Calculated properties

| Formula | Case | Method | Remark | Interatomic distance in the O–O bond [Å] | ω_max of the defect (harmonic, host fixed) [cm-1] | Mean QTAIM charge of those O atoms [e] |
|---|---|---|---|---|---|---|
| interstitial O in non-crystalline Ga-Zn oxide of metal ratio Ga:Zn = 1:2 | charge 0, as a peroxide ion, with O bonded to Ga at 1.94 Å, Ga at 1.94 Å, and O bonded to Zn at 2.05 Å, Zn at 2.06 Å | DFT (r2SCAN) | a learned potential made the glass; the holes would rather be in the valence band | 1.488 | 879 | -0.72 |